Simulation summary

reconstructed bare monoclinic HfO2(001) with O then replaced by 2 F at 0.9 per nm², recoil ejection of HfF from the surface, outward-normal kick to the whole HfF group incl. shared ligands, 5 Hf-O and 1 F-Hf bonds to the surface, Hf 1.20 Å below the highest atom, 1.06 nm² cell, 0 K by r2SCAN+rVV10 on r2SCAN geometries (remark: not checked against measurements) => single-point removal energy of neutral HfF with no geometry optimization 22.77 eV
Si(100)-(2×1), with one OH and one H on each dimer, and every OH on the same side of the row, then modified (OH replaced by Cl: 0.8 per nm²), recoil ejection of SiCl from the surface, kick along the outward normal to the group SiCl as a whole, which has 3 Si-Si bonds to the surface and whose Si lies 2.10 Å below the highest atom, 1.18 nm² cell at 0 K by PBEsol on r2SCAN geometries (remark: the same calculation in r2SCAN missed its lab check on differences between elements' cohesive energies) => single-point removal energy of neutral SiCl with no geometry optimization 6.34 eV